Relaxed structures from a DFT study of the reaction Si-Si + NH3 → Si-NH2 + H-Si of one molecule with one Si-Si bond in silicon-rich hydrogenated amorphous silicon nitride (SiN:H) with 13% H (modelled as Si52N56H16)

They can include metastable forms, forms that only their symmetry keeps from distorting, and reference structures, such as a clean host or a free molecule. Many lattices were held, and may come from another functional. Learned potentials proposed many of the starting structures, and made any amorphous part.

A cell of the film with the gas or its products, at a minimum along the reaction's path (19 H, 57 N and 52 Si atoms), relaxed in r2SCAN+rVV10:
128
Lattice="11.4863 -0.1544 0.0192 -0.1547 11.3908 0.1011 0.0189 0.1016 11.1727" pbc="T T T"
Si 7.382 6.914 0.114
N 4.748 5.567 0.193
Si 5.001 3.818 0.395
Si 2.062 3.205 0.507
H 7.677 5.57 0.636
N 8.899 10.442 0.692
N 1.466 1.611 0.882
Si 0.858 10.025 0.9
N -0.051 6.681 0.993
H 4.193 10.329 0.974
Si 4.725 7.117 1.056
Si 9.395 8.886 1.19
N 7.86 1.477 1.417
N 6.359 7.602 1.36
Si 10.406 5.226 1.646
N 11.053 8.996 1.61
Si 7.96 11.215 1.927
N 1.99 3.922 2.039
N 4.724 3.437 2.056
N 6.514 10.298 2.227
Si 4.843 10.789 2.222
H 7.484 3.821 2.331
Si 0.339 7.76 2.285
N 1.735 10.66 2.283
Si 1.756 0.959 2.534
H 8.211 5.411 2.514
Si 6.913 8.653 2.644
Si 4.79 1.748 2.69
N 1.975 8.011 2.75
N 8.623 8.433 2.658
Si 7.729 2.449 2.813
Si 0.481 4.202 2.846
Si 3.462 4.462 2.796
N 9.145 5.72 2.774
Si 3.363 6.885 2.849
H 8.75 11.204 3.17
N 3.21 1.437 3.478
Si 2.27 9.595 3.518
N 4.021 9.873 3.547
N 6.282 1.892 3.595
Si 9.307 7.184 3.676
N 11.024 7.231 3.748
N 0.486 1.071 3.803
N 9.124 2.352 3.821
Si 10.891 2.334 3.984
N 1.116 5.002 4.278
N 6.38 8.408 4.262
N 4.002 7.242 4.411
H 8.902 2.872 4.677
H 6.616 5.843 4.726
Si 4.764 8.794 4.652
Si 2.591 4.096 4.864
Si 0.395 6.448 4.872
N 1.351 9.908 5.053
Si 0.8 0.094 5.242
Si 3.097 1.853 5.2
Si 6.303 2.131 5.268
Si 6.961 7.152 5.342
N 8.659 7.349 5.288
H 6.818 3.49 5.591
N 10.922 2.861 5.665
N 1.599 7.31 5.704
H 7.251 1.138 5.829
N 4.719 1.807 5.847
Si 3.239 6.705 5.843
N 10.675 5.88 6.046
N 10.768 0.009 6.217
N 2.068 0.865 6.226
N 3.134 5.02 6.179
N 4.589 9.145 6.344
Si 1.114 8.765 6.44
Si 11.202 4.344 6.61
Si 9.787 7.253 6.612
H 4.927 10.046 6.684
Si 10.705 1.626 6.827
N 10.854 8.609 6.783
N 6.384 7.152 7.009
Si 4.706 7.659 7.264
Si 1.867 5.075 7.373
Si 4.959 1.44 7.521
H 7.705 -0.029 7.569
Si 10.594 10.13 7.579
H 5.189 0.002 7.692
H 10.345 4.187 7.786
H 8.39 4.335 7.767
Si 1.976 1.244 7.963
N 9.447 1.915 7.984
N 0.468 2.069 8.004
H 0.473 10.523 7.983
N 6.428 2.202 8.094
N 1.859 8.697 8.07
N 7.565 4.758 8.187
N 9.001 7.234 8.178
Si 7.876 1.238 8.297
N 3.535 2.011 8.267
Si 7.434 6.49 8.26
Si 2.275 7.03 8.54
N 2.107 4.178 8.813
Si 6.421 3.718 8.932
N 4.914 4.517 8.868
N 4.036 7.201 8.852
N 9.632 9.961 9.08
Si 10.741 2.221 9.195
Si 3.57 3.454 9.181
N 1.815 0.132 9.35
Si 2.19 9.824 9.43
Si 9.701 8.172 9.537
N 3.881 10.037 9.532
Si 5.006 6.074 9.704
N 6.608 6.78 9.739
H 4.485 9.243 9.711
N 1.234 6.411 9.84
N 8.057 0.953 9.985
N 10.962 3.736 9.96
H 4.185 10.854 10.05
Si 1.052 4.66 10.083
H 8.972 5.262 10.177
N 10.753 0.946 10.338
Si 9.259 11.235 10.338
Si 0.316 7.622 10.617
N 6.476 3.325 10.695
Si 0.862 0.607 10.791
N 1.404 9.023 10.802
N 3.618 3.178 10.872
Si 9.566 4.148 10.946
N 8.815 7.975 11.034
Si 7.881 2.341 11.065
H 4.126 8.104 11.224

A cell of the film after the reaction (19 H, 57 N and 52 Si atoms), relaxed in r2SCAN+rVV10:
128
Lattice="11.4863 -0.1544 0.0192 -0.1547 11.3908 0.1011 0.0189 0.1016 11.1727" pbc="T T T"
Si 7.385 6.924 0.121
N 4.746 5.581 0.2
Si 5.01 3.832 0.408
Si 2.068 3.197 0.512
H 7.67 5.576 0.639
N 8.91 10.441 0.695
N 1.482 1.592 0.869
Si 0.864 10.017 0.901
N -0.042 6.672 1.006
H 4.218 10.344 0.971
Si 4.731 7.127 1.066
Si 9.401 8.884 1.199
N 7.876 1.481 1.437
N 6.365 7.61 1.372
N 11.061 8.992 1.622
Si 10.412 5.218 1.657
Si 7.978 11.215 1.932
N 4.74 3.446 2.071
N 1.996 3.897 2.053
N 6.531 10.303 2.242
Si 4.862 10.794 2.225
Si 0.342 7.754 2.295
N 1.75 10.653 2.279
H 7.511 3.816 2.367
Si 1.771 0.949 2.537
H 8.214 5.405 2.508
Si 4.81 1.753 2.7
N 8.632 8.429 2.671
Si 6.923 8.656 2.658
Si 7.749 2.441 2.84
Si 3.466 4.46 2.802
N 9.146 5.711 2.775
N 1.979 8.006 2.754
Si 0.484 4.182 2.856
Si 3.366 6.884 2.856
H 8.773 11.196 3.171
N 3.228 1.435 3.486
Si 2.286 9.587 3.513
N 4.036 9.872 3.541
N 6.295 1.893 3.617
Si 9.308 7.169 3.682
N 0.51 1.047 3.827
N 11.025 7.216 3.756
N 9.142 2.32 3.853
Si 10.912 2.307 4.006
N 1.12 4.987 4.285
N 6.388 8.407 4.275
N 3.997 7.252 4.419
H 8.921 2.823 4.72
H 6.589 5.84 4.743
Si 4.772 8.798 4.658
Si 2.602 4.103 4.872
Si 0.393 6.428 4.877
N 1.381 9.898 5.054
Si 3.123 1.87 5.204
Si 0.867 0.078 5.273
Si 6.322 2.137 5.29
N 8.661 7.308 5.295
Si 6.96 7.145 5.354
H 6.861 3.489 5.606
N 10.955 2.819 5.688
N 1.585 7.303 5.709
H 7.255 1.131 5.854
N 4.734 1.84 5.872
Si 3.232 6.718 5.851
N 10.68 5.845 6.052
N 2.111 0.878 6.235
N 3.139 5.032 6.186
N 4.593 9.157 6.349
N 10.947 -0.04 6.361
Si 1.079 8.762 6.424
Si 11.219 4.314 6.626
Si 9.797 7.215 6.617
H 8.608 9.929 6.687
H 4.956 10.05 6.683
N 10.837 8.611 6.755
Si 10.763 1.603 6.878
N 6.384 7.161 7.021
Si 4.705 7.673 7.271
Si 9.953 10.028 7.28
Si 1.875 5.079 7.383
Si 4.966 1.452 7.543
H 7.665 -0.009 7.612
H 5.21 0.015 7.697
H 10.346 4.17 7.793
H 8.395 4.353 7.781
Si 1.975 1.247 7.964
N 9.469 1.884 7.995
N 0.501 2.133 8.036
N 6.433 2.224 8.115
N 1.798 8.718 8.06
N 7.572 4.775 8.206
N 9.014 7.238 8.188
Si 7.875 1.254 8.324
N 3.537 1.993 8.311
Si 7.437 6.507 8.274
Si 2.255 7.047 8.538
N 2.127 4.199 8.829
N 4.918 4.529 8.882
N 4.02 7.223 8.856
Si 6.427 3.738 8.953
N 9.668 9.961 9.09
Si 10.751 2.235 9.218
Si 3.579 3.458 9.199
N 1.686 0.078 9.26
Si 2.136 9.82 9.408
N 3.821 10.074 9.523
Si 9.725 8.19 9.552
Si 4.996 6.093 9.71
N 6.602 6.8 9.747
H 4.442 9.302 9.734
N 1.229 6.416 9.843
N 8.059 0.964 10.006
N 10.965 3.752 9.975
H 4.103 10.913 10.02
Si 1.06 4.667 10.093
H 8.973 5.272 10.195
Si 9.265 11.229 10.332
N 10.74 0.964 10.362
Si 0.31 7.618 10.63
N 6.485 3.34 10.714
Si 0.838 0.593 10.779
N 1.403 9.014 10.805
N 3.63 3.184 10.889
Si 9.568 4.157 10.96
N 8.824 7.975 11.043
Si 7.89 2.349 11.085
H 4.133 8.121 11.237

A cell of the film after the reaction (19 H, 57 N and 52 Si atoms), relaxed in r2SCAN+rVV10:
128
Lattice="11.4863 -0.1544 0.0192 -0.1547 11.3908 0.1011 0.0189 0.1016 11.1727" pbc="T T T"
Si 7.345 6.952 0.223
H 4.12 7.907 0.174
N 4.733 5.523 0.282
Si 5.001 3.755 0.396
Si 2.128 3.288 0.586
H 7.667 5.604 0.734
N 8.89 10.51 0.789
Si 0.81 10.108 0.938
N 1.492 1.706 0.99
H 4.191 10.258 0.97
N 11.381 6.61 1.085
Si 4.707 7.027 1.233
Si 9.366 8.946 1.281
N 6.327 7.635 1.444
N 7.837 1.526 1.487
Si 10.407 5.273 1.735
N 11.021 9.097 1.713
N 4.68 3.198 1.978
Si 7.917 11.256 2.001
N 2.119 4 2.12
Si 4.811 10.755 2.221
N 6.491 10.314 2.292
N 1.734 10.723 2.319
Si 0.29 7.849 2.354
H 7.462 3.83 2.467
Si 1.75 1.003 2.628
H 8.212 5.475 2.566
Si 4.795 1.662 2.709
N 8.598 8.477 2.743
Si 6.884 8.668 2.714
N 1.919 8.108 2.783
Si 7.717 2.453 2.916
Si 0.559 4.229 2.863
Si 3.742 4.508 2.877
N 9.141 5.754 2.875
H 6.136 4.749 3.049
Si 3.229 6.922 2.952
N 5.298 5.316 3.121
H 8.675 11.255 3.266
N 3.234 1.421 3.605
Si 2.256 9.646 3.551
N 4.002 9.935 3.607
N 6.272 1.843 3.679
Si 9.282 7.24 3.763
N 10.995 7.28 3.816
N 0.489 1.089 3.914
N 9.138 2.368 3.892
H 5.38 5.981 3.878
Si 10.913 2.373 4.046
N 6.346 8.418 4.335
N 1.054 5.011 4.362
N 3.904 7.383 4.504
Si 4.742 8.867 4.73
H 8.899 2.816 4.782
Si 2.647 4.376 4.802
Si 0.33 6.463 4.927
H 6.715 5.882 5.028
N 1.332 9.923 5.083
Si 6.386 1.123 5.198
Si 0.8 0.088 5.342
Si 3.284 1.506 5.321
H 6.521 11.058 5.306
N 8.667 7.478 5.382
H 2.484 2.93 5.489
Si 6.98 7.264 5.488
N 10.947 2.875 5.737
N 1.542 7.307 5.748
H 7.477 1.788 5.932
Si 3.211 6.817 5.945
N 4.854 1.398 5.973
N 10.609 5.909 6.104
N 3.132 5.114 6.232
N 2.101 0.79 6.337
Si 1.08 8.77 6.433
N 4.614 9.252 6.431
N 10.904 -0.008 6.464
Si 11.197 4.389 6.67
Si 9.779 7.316 6.708
H 5.124 10.082 6.729
Si 10.754 1.659 6.93
N 10.867 8.65 6.907
N 6.374 7.284 7.138
Si 1.847 5.201 7.427
Si 4.697 7.771 7.373
H 7.711 0.067 7.598
Si 5.005 1.419 7.714
H 10.36 4.224 7.86
H 8.433 4.44 7.869
Si 10.738 10.117 7.876
Si 2.01 1.336 8.033
N 1.883 8.779 8.034
N 9.486 1.968 8.065
N 0.514 2.175 8.077
H 5.123 0.022 8.2
N 3.547 2.16 8.198
N 6.447 2.255 8.177
N 7.556 4.827 8.211
N 8.971 7.284 8.263
Si 7.909 1.309 8.372
Si 7.404 6.553 8.356
Si 2.295 7.15 8.632
N 2.105 4.295 8.855
N 4.929 4.611 8.91
Si 6.426 3.789 8.973
N 4.036 7.303 8.956
Si 1.236 9.982 9.141
Si 3.57 3.567 9.173
N 9.551 9.992 9.214
Si 10.774 2.293 9.275
N 1.901 0.242 9.422
Si 9.615 8.207 9.637
Si 4.984 6.146 9.819
N 6.598 6.811 9.846
N 1.222 6.501 9.909
N 8.083 1.009 10.055
N 10.985 3.8 10.054
Si 1.078 4.74 10.16
H 8.966 5.301 10.249
N 10.789 0.99 10.393
Si 9.264 11.286 10.436
N 6.5 3.364 10.721
Si 0.21 7.646 10.662
N 1.144 9.162 10.712
N 3.606 3.188 10.83
Si 0.913 0.723 10.89
Si 9.572 4.2 11.031
Si 7.89 2.39 11.131
N 8.771 8.024 11.146

A cell of the film with the gas or its products, at a minimum along the reaction's path (19 H, 57 N and 52 Si atoms), relaxed in r2SCAN+rVV10:
128
Lattice="10.9977 -0.0205 -0.093 -0.0211 11.4647 -0.0557 -0.0921 -0.0551 11.6884" pbc="T T T"
N 9.713 7.194 -0.091
N 7.099 10.771 -0.026
Si 1.915 4.708 0.126
N 1.085 1.126 0.296
Si 5.058 3.747 0.324
N 2.868 8.424 0.278
Si 8.728 11.147 0.375
Si 5.727 11.389 0.829
N 8.732 1.374 0.924
Si 7.307 5.662 0.922
Si 7.657 2.767 1
Si 8.684 8.199 0.976
Si 4.447 8.566 0.969
H 4.329 2.718 1.104
N 8.539 4.298 1.078
Si 1.425 8.299 1.245
N 0.832 9.944 1.219
N 5.642 5.132 1.307
N 9.166 9.813 1.585
N 4.772 10.154 1.629
N 2.911 4.787 1.654
Si 0.974 1.551 1.967
N 7.884 6.973 2.003
N 0.643 3.302 2.104
Si 10.031 4.119 2.157
Si 4.324 5.76 2.215
N 4.203 7.505 2.349
Si 10.645 10.254 2.353
N 10.743 0.51 2.549
N 6.765 2.614 2.538
Si 9.291 1.338 2.575
Si 6.5 0.934 2.879
Si 2.074 3.923 2.946
N 10.156 5.679 2.874
N 1.48 7.74 2.869
Si 4.145 10.911 3.084
N 9.374 2.935 3.202
N 8.105 0.472 3.407
Si 8.561 6.243 3.435
Si 2.594 1.125 3.598
Si 3.049 8.087 3.589
H 10.854 9.594 3.648
Si 0.568 6.452 3.707
Si 7.791 3.285 3.799
N 7.43 4.956 3.914
N 4.476 5.417 3.89
N 1.666 5.178 3.988
N 3.42 9.671 4.037
N 5.398 0.32 4.093
N 2.94 2.794 4.051
H 6.584 8.27 4.514
Si 5.908 5.111 4.794
Si 3.054 5.66 4.844
N 8.853 7.156 4.899
N 2.172 0.331 5.143
Si 8.331 0.763 5.073
N 2.853 7.302 5.125
N 7.794 2.409 5.295
H 9.744 0.612 5.442
N 5.416 3.599 5.499
Si 3.706 3.204 5.623
Si 10.418 6.575 5.603
Si 7.304 7.573 5.61
Si 2.968 10.333 5.58
N 7.325 11.006 5.704
Si 5.73 0.068 5.807
H 9.403 9.599 5.777
H 10.095 5.174 6.012
H 10.838 10.659 5.969
N 6.337 6.223 6.071
H 0.568 2.158 6.202
N 3.132 4.73 6.217
Si 1.714 1.286 6.535
Si 6.615 2.852 6.464
N 4.438 10.606 6.462
Si 2.106 7.672 6.632
N 1.96 9.371 6.627
Si 8.316 10.036 6.643
N 5.969 1.377 6.936
N 3.155 2.167 6.922
N 0.459 7.17 7.001
N 7.508 8.56 6.998
Si 0.546 10.238 7.248
N 6.931 3.982 7.724
Si 3.806 5.324 7.676
Si 6.125 5.533 7.679
N 3.132 6.933 7.817
N 1.336 0.214 7.862
N 8.754 11.037 7.999
H 8.112 0.328 8.216
Si 4.488 10.499 8.24
N 10.575 9.314 8.329
H 7.722 3.893 8.396
Si 10.902 7.621 8.501
Si 6.8 8.323 8.516
Si 5.532 1.129 8.586
Si 3.587 2.453 8.618
H 9.658 6.848 8.733
N 5.133 8.907 8.683
N 3.382 4.135 8.884
H 9.7 4.632 8.964
N 6.704 6.651 8.953
Si 3.884 7.755 9.131
Si 2.405 11.403 9.138
Si 9.293 10.062 9.299
H 6.721 1.272 9.467
N 9.106 4.096 9.597
N 7.856 9.059 9.672
N 2.629 1.586 9.779
H 0.221 2.518 9.95
H 9.657 3.286 9.881
N 0.89 7.51 10.024
N 4.384 6.361 10.147
N 1.667 10.339 10.284
H 8.97 4.655 10.441
Si 3.624 4.841 10.441
Si 2.206 8.667 10.356
H 6.708 2.972 10.498
Si 6.029 6.592 10.643
H 9.131 7.119 10.699
Si 1.413 2.324 10.824
N 9.843 10.788 10.794
Si 7.104 9.059 11.253
N 6.407 2.894 11.465
Si 0.314 6.757 11.534
N 5.644 8.17 11.484
Si 0.549 10.894 11.476
H 4.79 0.575 11.594

A cell of the film after the reaction (19 H, 57 N and 52 Si atoms), relaxed in r2SCAN+rVV10:
128
Lattice="10.9977 -0.0205 -0.093 -0.0211 11.4647 -0.0557 -0.0921 -0.0551 11.6884" pbc="T T T"
N 9.9 7.152 -0.109
Si 2.2 4.677 0.037
N 7.238 10.732 -0.043
N 6.496 2.593 0.091
N 1.165 1.167 0.232
N 2.999 8.515 0.175
Si 8.863 11.09 0.371
Si 7.431 5.645 0.84
Si 5.888 11.356 0.83
Si 8.833 8.16 0.927
Si 4.583 8.571 0.869
N 8.907 1.299 0.973
Si 5.151 3.332 0.951
N 8.658 4.236 1.023
Si 7.857 2.679 1.063
Si 1.564 8.346 1.139
N 0.967 9.987 1.155
N 5.755 4.992 1.276
N 3.106 4.695 1.598
N 9.321 9.773 1.565
N 4.928 10.13 1.614
Si 1.101 1.559 1.907
H 4.542 2.454 1.962
N 0.76 3.308 2.031
N 7.997 6.944 1.952
Si 10.152 4.105 2.104
Si 4.459 5.754 2.137
N 4.302 7.491 2.236
Si 10.805 10.241 2.324
N 10.928 0.495 2.571
Si 9.47 1.301 2.621
N 6.954 2.59 2.607
N 10.269 5.67 2.815
N 1.592 7.768 2.759
Si 6.677 0.894 2.896
Si 2.18 3.917 2.882
Si 4.284 10.916 3.035
N 9.538 2.928 3.197
Si 8.684 6.243 3.38
N 8.279 0.454 3.466
Si 2.731 1.143 3.523
Si 3.158 8.108 3.484
Si 0.682 6.48 3.607
H 0.026 9.595 3.705
Si 7.973 3.295 3.826
N 4.602 5.443 3.812
N 7.572 4.956 3.887
N 1.793 5.214 3.869
N 3.034 2.815 4.006
N 3.537 9.683 3.973
N 5.525 0.323 4.068
H 6.744 8.381 4.438
Si 6.028 5.141 4.712
Si 3.168 5.697 4.739
N 8.973 7.182 4.83
N 2.944 7.332 5.013
N 2.275 0.354 5.053
Si 8.462 0.797 5.127
N 7.955 2.453 5.331
N 5.516 3.645 5.445
H 9.863 0.649 5.527
Si 10.54 6.597 5.512
Si 7.431 7.645 5.527
Si 3.065 10.363 5.504
Si 3.792 3.246 5.559
H 9.46 9.655 5.704
Si 5.814 0.121 5.785
N 7.409 11.084 5.752
H 10.236 5.184 5.895
N 6.428 6.304 5.95
H 10.921 10.628 5.861
H 0.637 2.179 6.061
N 3.227 4.783 6.118
Si 1.776 1.312 6.424
Si 6.71 2.905 6.406
N 4.511 10.673 6.415
Si 2.196 7.718 6.513
N 2.051 9.408 6.534
Si 8.41 10.071 6.626
N 3.196 2.221 6.842
N 6.015 1.463 6.892
N 0.566 7.2 6.907
N 7.608 8.593 6.946
Si 0.624 10.246 7.156
Si 6.219 5.644 7.546
N 7.062 4.082 7.628
Si 3.879 5.412 7.564
N 1.383 0.245 7.749
N 3.256 7.033 7.676
N 8.869 11.056 7.985
H 7.968 4.071 8.094
H 8.217 0.334 8.219
Si 4.546 10.589 8.189
N 10.669 9.318 8.253
Si 5.534 1.235 8.524
Si 3.565 2.549 8.531
Si 0.018 7.644 8.516
Si 6.89 8.381 8.468
N 5.239 9.024 8.621
H 9.797 6.816 8.668
N 3.377 4.242 8.767
N 6.781 6.703 8.839
Si 3.951 7.904 8.996
Si 2.456 0.009 9.099
H 5.917 4.242 9.271
Si 9.403 10.053 9.266
H 6.724 1.423 9.414
N 7.968 9.063 9.629
N 2.595 1.67 9.661
N 1.03 7.54 9.928
H 0.186 2.725 10.031
N 4.367 6.586 10.016
N 5.676 4.603 10.207
Si 3.861 4.98 10.245
N 1.733 10.409 10.201
Si 2.301 8.753 10.257
Si 6.084 6.436 10.495
Si 1.445 2.401 10.775
H 6.154 3.923 10.811
H 9.216 6.837 10.786
N 9.949 10.776 10.762
H 6.306 2.041 10.902
Si 7.225 9.003 11.215
Si 0.502 6.779 11.447
N 5.772 8.13 11.436
Si 0.645 10.934 11.42
H 4.081 3.186 11.502
H 4.891 0.49 11.601

A cell of the film with the gas or its products, at a minimum along the reaction's path (19 H, 57 N and 52 Si atoms), relaxed in r2SCAN+rVV10:
128
Lattice="10.9977 -0.0205 -0.093 -0.0211 11.4647 -0.0557 -0.0921 -0.0551 11.6884" pbc="T T T"
N 9.885 7.205 -0.086
Si 2.06 4.74 0.11
Si 5.477 10.949 0.08
N 1.187 1.161 0.257
N 3.012 8.418 0.254
Si 5.231 3.888 0.353
Si 8.786 11.159 0.354
Si 7.514 5.689 0.905
N 8.826 1.366 0.955
Si 7.826 2.807 1.045
Si 8.865 8.217 0.98
Si 4.589 8.544 0.951
N 8.729 4.318 1.105
H 4.578 2.849 1.167
Si 1.571 8.323 1.228
N 0.959 9.964 1.188
N 5.832 5.229 1.324
N 4.861 10.186 1.537
N 3.088 4.823 1.631
N 9.278 9.859 1.572
H 6.346 0.462 1.715
Si 1.131 1.576 1.936
N 8.071 6.999 2.004
N 0.815 3.33 2.088
Si 10.208 4.143 2.166
Si 4.491 5.804 2.223
Si 10.776 10.286 2.324
N 4.352 7.533 2.351
N 10.91 0.537 2.54
Si 9.457 1.353 2.591
N 6.948 2.647 2.593
Si 2.249 3.953 2.921
N 10.331 5.701 2.88
N 1.633 7.783 2.859
Si 6.726 0.983 3.009
Si 4.329 10.945 3.021
N 9.561 2.954 3.218
Si 8.739 6.27 3.435
N 8.316 0.497 3.489
Si 2.77 1.146 3.553
Si 3.203 8.129 3.574
Si 0.74 6.484 3.699
H -0.026 9.626 3.703
Si 7.989 3.324 3.833
N 7.61 4.987 3.927
N 4.649 5.436 3.885
N 3.109 2.817 4.018
N 1.844 5.211 3.961
N 3.606 9.709 3.999
N 5.556 0.343 4.102
H 6.754 8.271 4.487
Si 6.077 5.129 4.79
Si 3.224 5.689 4.828
N 9.026 7.181 4.898
N 2.329 0.347 5.09
N 3.023 7.331 5.104
Si 8.517 0.805 5.152
N 7.967 2.45 5.337
N 5.571 3.625 5.51
Si 3.132 10.357 5.545
H 9.914 0.653 5.566
Si 3.852 3.224 5.601
Si 10.591 6.593 5.592
Si 7.469 7.589 5.594
N 7.462 11.068 5.746
Si 5.863 0.109 5.83
H 9.508 9.634 5.752
H 10.273 5.187 5.984
H -0.015 10.6 5.975
H 0.695 2.169 6.114
N 6.499 6.242 6.064
N 3.286 4.753 6.197
Si 1.833 1.297 6.47
Si 6.753 2.865 6.478
N 4.58 10.627 6.457
Si 2.271 7.691 6.61
N 2.124 9.386 6.59
Si 8.44 10.055 6.646
N 3.26 2.192 6.882
N 6.068 1.419 6.963
N 0.628 7.188 6.985
N 7.644 8.575 6.979
Si 0.68 10.216 7.187
N 7.116 4.009 7.733
Si 3.958 5.338 7.659
Si 6.279 5.555 7.667
N 1.428 0.216 7.783
N 3.292 6.947 7.795
N 8.881 11.036 8.012
H 8.031 3.992 8.182
Si 4.614 10.519 8.237
H 8.226 0.311 8.25
N 10.717 9.313 8.299
Si 6.944 8.32 8.495
Si 5.616 1.151 8.638
Si 3.656 2.473 8.58
Si 0.057 7.639 8.579
N 5.283 8.909 8.646
H 9.83 6.814 8.715
N 3.519 4.159 8.866
N 6.856 6.649 8.935
Si 2.495 -0.034 9.135
Si 4.035 7.772 9.108
Si 9.438 10.049 9.288
H 6.857 1.383 9.424
N 8.035 9.001 9.646
N 2.597 1.649 9.686
H 0.165 2.675 10.02
N 1.044 7.528 10.008
N 4.537 6.376 10.116
Si 2.353 8.695 10.335
N 1.781 10.366 10.258
Si 3.763 4.87 10.421
H 6.93 3.154 10.532
Si 6.189 6.564 10.628
H 9.281 7.086 10.719
Si 1.424 2.392 10.78
H 4.714 10.034 10.771
N 9.944 10.801 10.785
N 4.912 0.913 11.236
H 3.93 1.164 11.19
Si 7.297 8.994 11.228
H 5.542 1.704 11.374
Si 0.652 10.918 11.448
N 6.609 3.054 11.491
Si 0.479 6.774 11.522
N 5.85 8.084 11.529
N 7.095 10.669 11.574

A cell of the film after the reaction (19 H, 57 N and 52 Si atoms), relaxed in r2SCAN+rVV10:
128
Lattice="10.9977 -0.0205 -0.093 -0.0211 11.4647 -0.0557 -0.0921 -0.0551 11.6884" pbc="T T T"
N 9.898 7.232 -0.088
N 4.791 1.047 -0.007
Si 2.075 4.741 0.114
N 1.201 1.158 0.25
Si 5.5 11.019 0.159
Si 5.286 3.864 0.335
N 3.039 8.431 0.262
Si 8.812 11.177 0.354
H 4.69 1.691 0.77
Si 7.548 5.708 0.893
N 8.856 1.381 0.957
Si 7.84 2.813 1.04
Si 8.871 8.24 0.976
Si 4.622 8.53 0.958
N 8.739 4.33 1.126
Si 1.595 8.323 1.233
N 0.977 9.962 1.186
H 4.601 3.034 1.346
N 5.867 5.235 1.29
N 3.084 4.843 1.637
N 9.296 9.876 1.57
N 4.935 10.138 1.567
H 6.396 0.457 1.728
Si 1.156 1.576 1.928
N 8.092 7.015 2.004
N 0.836 3.329 2.084
Si 10.225 4.148 2.166
Si 4.519 5.784 2.209
N 4.38 7.511 2.349
Si 10.795 10.291 2.321
N 10.938 0.541 2.54
Si 9.487 1.363 2.591
N 6.98 2.644 2.611
Si 2.264 3.954 2.923
N 10.356 5.708 2.877
N 1.662 7.779 2.863
Si 6.764 0.985 3.025
Si 4.363 10.921 3.023
N 9.593 2.959 3.227
Si 8.762 6.276 3.431
N 8.354 0.496 3.491
Si 2.801 1.137 3.544
Si 3.235 8.111 3.575
Si 0.765 6.482 3.702
H -0.008 9.624 3.697
Si 8.022 3.326 3.841
N 7.637 4.988 3.929
N 4.674 5.416 3.876
N 3.133 2.809 4.015
N 1.86 5.201 3.976
N 3.637 9.692 4.002
N 5.588 0.33 4.1
H 6.769 8.256 4.489
Si 6.102 5.121 4.787
Si 3.251 5.676 4.828
N 9.048 7.179 4.901
N 2.36 0.337 5.083
N 3.056 7.318 5.109
Si 8.557 0.802 5.154
N 8.005 2.446 5.343
N 5.603 3.612 5.505
Si 3.159 10.345 5.542
H 9.951 0.645 5.57
Si 3.883 3.215 5.598
Si 10.613 6.59 5.593
Si 7.489 7.577 5.597
N 7.499 11.057 5.737
Si 5.9 0.087 5.82
H 9.539 9.613 5.754
H 10.296 5.184 5.984
H 0.015 10.576 5.958
H 0.73 2.167 6.1
N 6.518 6.23 6.068
N 3.319 4.742 6.198
Si 1.861 1.288 6.46
Si 6.789 2.865 6.476
N 4.609 10.62 6.453
Si 2.298 7.68 6.613
N 2.154 9.377 6.593
Si 8.472 10.042 6.643
N 6.114 1.405 6.949
N 3.291 2.179 6.882
N 0.652 7.185 6.986
N 7.662 8.571 6.979
Si 0.701 10.203 7.178
N 7.122 4 7.734
Si 3.981 5.33 7.665
Si 6.298 5.55 7.674
N 1.442 0.21 7.771
N 3.311 6.936 7.805
N 8.913 11.035 8
H 8.263 0.316 8.228
Si 4.622 10.502 8.234
N 10.736 9.308 8.296
H 7.923 3.899 8.353
Si 6.961 8.321 8.495
Si 5.629 1.148 8.585
Si 3.677 2.467 8.581
Si 0.08 7.634 8.582
N 5.297 8.904 8.646
H 9.852 6.811 8.718
N 3.538 4.147 8.871
N 6.876 6.652 8.936
Si 4.059 7.757 9.122
Si 2.484 11.412 9.065
Si 9.459 10.052 9.286
H 6.82 1.316 9.467
N 8.042 9.022 9.644
N 2.64 1.619 9.688
H 0.216 2.662 9.983
N 1.065 7.525 10.012
N 4.567 6.357 10.129
Si 2.375 8.688 10.341
N 1.795 10.356 10.251
Si 3.782 4.853 10.432
Si 6.222 6.576 10.632
H 6.563 2.417 10.703
H 9.294 7.104 10.716
H 4.783 10.251 10.706
Si 1.455 2.382 10.775
N 9.963 10.806 10.78
H 3.854 1.012 11.112
Si 7.299 9.034 11.223
Si 0.671 10.914 11.445
N 6.655 3.072 11.474
Si 0.49 6.779 11.527
N 5.849 8.121 11.494
N 7.112 10.714 11.574
